Computed values

Compound; Space group; Case; Theory; Remark; Result
AlGaNiCu; P4mm, #99; -; PBEsol; -; "lowest optical-branch frequency at the BZ center (negative for an imaginary mode) 131.1 cm⁻¹; phonon-limited basal-plane resistivity at 300 K 7.805 μΩ·cm; ρ_ph(300 K) along c 9.553 μΩ·cm; electron-phonon interaction constant lambda 0.322; conduction-electron mean free path at 300 K 14.46 nm"
CoNiS2; P-4m2, #115; -; rVV10+SOC; -; "DOS within ~0.4 eV of E_F 1.033 states/eV per atom; largest on-site spin moment 1.267 Bohr magnetons; maximum on-site orbital magnetic moment (absolute value) 0.043 Bohr magnetons"
Ni4AuPdRh2Ge4; I4mm, #107; +0.8% biaxial strain in the (001) plane; r²SCAN; without LO-TO splitting; highest Γ-point phonon frequency 305 cm⁻¹
Ta2Al3Sn; Fmmm; -; r2SCAN-L; -; enthalpy of formation 0.02 eV per atom
HfSiC2; P3m1, #156; +0.5% uniaxial strain along [0001]; MN12-SX; -; calculated smallest valence-to-conduction band gap at the same k-point 2.102 eV
L12 PtMn3; Pm-3m, #221; -1.2% uniaxial strain along [110]; PET-OMat-S (machine-learned potential); "doubtful: the cells may differ in a second way, such as a distortion that only some of them made, so their differences needn't come from the stated change; without LO-TO splitting"; highest Γ-point phonon frequency 237 cm⁻¹
AlTaO4; I41md; -; HSE06; -; calculated band gap 4.35 eV
Mn3Mg3Se4Te2; P3m1, #156; on the lattice of Mg3Zn3Se4Te2; r2SCAN+rVV10; -; calculated band gap 0.42 eV
PtZrS3Se; Cm, #8; -; r2SCAN+rVV10; -; "mass per unit volume 5.825 g/cm^3; mean nearest-neighbour distance 2.455 Å; cell length a 13.41 Å; unit cell dimension b 3.621 Å; c-axis lattice parameter 6.000 Å; lattice angle β of the conventional cell 115.4 deg"
InIr2Mg; Fm-3m, #225; -; LDA; without LO-TO splitting; highest Γ-point phonon frequency 306 cm⁻¹
LaHCl2; R3m, #160; -; PBEsol+D3; -; volume per atom 21.1 Å3/atom
HfAuAl; P-6m2; -; r2SCAN+rVV10; -; "DOS within ~0.2 eV of E_F 0.442 states/eV per atom; average Fermi velocity 5.525 10⁵ m/s; direction-averaged Drude plasma frequency 4.679 eV; ab-plane unscreened plasma frequency 4.094 eV; Drude plasma energy ħω_p along the c axis 5.671 eV; mean ρ_0 × λ over crystal directions 13.69 10⁻¹⁶ Ω m²"